Computed values

At the WC level, AlB2-type ScB2 shows a D(E) averaged from about 0.2 eV below to about 0.2 eV above EF of 0.304 states/eV per atom and an average Fermi velocity of 6.061 10⁵ m/s. According to r2SCAN, BeZnSe2 (#160) (ε_biax = +1.5% in the (0001) plane) has a computed electronic band gap of 3.0 eV.